Calculated properties

## the reaction CH3C(CH)N* → CH2C(CH)N* + H* on Co/Si-terminated CoSi2(110)
optB88-vdW//rev-vdW-DF2 results
remark: not checked against measurements
energy change of the surface reaction, each species adsorbed on its own: 0.13 eV

## OH-terminated amorphous SiO₂ (4.1 OH nm⁻²), band of the C-C stretch of CH bonded to two C and Hf (the lower in wavenumber of 2 such; one mode per cell) at the reacting site before the step O-H* + O-Hf(C5H5)(NMe2)2* → (O)2Hf(C5H5)(NMe2)* + HNMe2 (earlier: HfCp(NMe2)3 binds at O-H and loses NMe2 as HNMe2), A_cell = 1.5 nm²
rev-vdW-DF2 results
remark: not checked against measurements; one small patch, and a learned potential made the glass
out-of-plane IR intensity per cell: 0.1 km/mol

## amorphous mixed oxide of indium, gallium and zinc in the atomic proportions 5:1:6, In atom (with a share of the trapped electrons; neighbours O at 2.13, 2.24, 2.32 and 2.38 Å; nearest metal In at 2.84 Å; 3.28 Å from the defect) at interstitial H (charge -1; as a hydroxyl; nearest metals In at 2.7 Å, Zn at 2.7 Å, Ga at 2.8 Å, Zn at 2.8 Å and Zn at 3.3 Å)
HSE06 on r2SCAN geometries results
remark: such values missed their lab check, which had only other elements; a learned potential made the glass; it may ionize in a larger cell; metals trap two of the electrons, and in HSE06 such forms are almost never as stable as charge +1
C_Q (e²qQ/h) of ¹¹⁵In: -326 MHz
quadrupolar asymmetry parameter ηQ: 0.42

## Hf(NMe2)4 adsorbed on fluorinated rutile GeO2(110), with 5.6 terminal F and 5.6 bridging F per nm², adsorbed as the whole molecule, 0.93 per square nanometre
rev-vdW-DF2//r2SCAN+rVV10 results
remark: not checked against measurements; the gap nearly closes, so it's sensitive to the cell and method; a lower structure may have been missed; depends on the slab's thickness
E_ads (negative for stable adsorption): -1.95 eV